Crystal  Symmetry  System  Theory  Remark  Result
ordered NbAs0.5P0.5  C2, #5  -  r2SCAN+D3(BJ)-ATM  doubtful  calculated gap between filled and empty levels 0.126 eV
Hf6AlAs2  P-62m  -  r²SCAN  -  formation energy -0.70 eV per atom
MnNiF6  R-3  (11-20) surface, 12.4 Å film  r²SCAN  -  ionization energy 8.29 eV
TaW2Mo  Immm, #71  -  PET-OMat-S (machine-learned potential)  without LO-TO splitting  highest zone-center phonon 245 cm⁻¹
AuAlS2  R-3m, #166  -  PET-OMat-S+D3(BJ) (machine-learned potential)  -  elastic constant C44 3.53 GPa; Poisson's ratio (Hill average) 0.391; longitudinal speed of sound in a polycrystal 4.292 km/s; transverse speed of sound in a polycrystal 1.817 km/s; elastic Debye temperature 229.1 K
Ta2NiAl3  R-3m, #166  Ag substituting for Ni, 1 out of 4  r2SCAN+SOC  -  density of states within about 0.4 eV of the Fermi level 0.448 states/eV per atom
(010)-oriented MnFe2Ni3 surface  Amm2, #38  6.9 Å thick  MEAM (force field)  -  surface energy 2.05 J/m²
TaCu2Al  P4mm, #99  Ga substituting for Al, 1 out of 8  PBEsol  -  substitution energy 0.21 eV
Li2PbGeCl6  R3, #146  neutral Ge-on-Cl antisite (site 2 of 2), 40-atom supercell, elemental reference states  BEEF-vdW  doubtful: it includes the strain energy of another functional's geometry  formation energy 4.27 eV
CoAl4  I4/mmm, #139  -  LDA  -  density of states within about 0.4 eV of the Fermi level 0.448 states/eV per atom
(11-20)-oriented ordered Mg0.2Cd0.8S0.6Se0.4 surface  R3m, #160  8.3 Å thick  r2SCAN+D3(BJ)  -  calculated smallest direct gap 2.172 eV
Hf2Ti5N7  R-3m  -  HISS  -  density of states within about 0.4 eV of the Fermi level 0.300 states/eV per atom
W4Mo2C3  Cm  -  BEEF-vdW  -  density of states within about 0.2 eV of the Fermi level 0.607 states/eV per atom
WSeTe  -  Ga substituting for W in a sheet, with 25% gallium  PBEsol+SOC  doubtful  work function 5.11 eV
A15 Nb3Ir  -  Au substituting for Nb, 1 out of 24  r2SCAN+SOC  doubtful: it includes the strain energy of another functional's geometry  substitution energy 0.99 eV
ordered Zn4Al0.5Ga0.5  C2/m, #12  -  HSE06  doubtful: it relaxed to a cell whose proportions differ from the given one's by over 8%  density of states within about 0.4 eV of the Fermi level 0.255 states/eV per atom; energy of mixing from Zn4Al and Zn4Ga in the R-3m structure 1.191 meV/atom
Hf2CS  R3m, #160  -  PBEsol  -  elastic constant C33 360.7 GPa; elastic constant C44 158.5 GPa; Poisson's ratio (Hill average) 0.208
La3Pd  -  (100) thin film, ~7 Å thick, outermost La replaced by Sm  PBEsol  -  magnetic moment 0.78 μB per atom
Nb2Co3Sn  P63/mmc, #194  -  PBEsol+SOC  -  calculated band gap 0.00 eV
CuZn15  P-6m2  Ga substituting for Zn (site 1 of 5), 1 in 45  r²SCAN  -  lattice constant a 5.377 Å; lattice constant c 8.877 Å; mean distance from the doped site to its 12 nearest neighbours 2.738 Å; change in volume per atom 0.634 %
Cs3Bi2Cl9  P321  Cd substituting for Bi, 1 in 4  r²SCAN  doubtful: the moment doesn't fit the electron count, so bands are partly filled on this k-mesh  net spin moment of the cell 0.555 μB; largest spin moment on one atom 0.059 μB
Fe3GaAl  R-3m  (10-11) surface, 12.5 Å film  r²SCAN  -  magnetic moment 1.38 μB per atom
Ba5Ca  P4/mmm, #123  neutral Ba-site vacancy (next to 8 Ba), calcium-rich, 24 atoms/cell  PET-MAD-S 1.6 (machine-learned potential)  -  formation energy 0.93 eV
(010)-oriented CoSn4 surface  Ccce, #68  23.0 Å thick  HSE06  -  calculated band gap 0.00 eV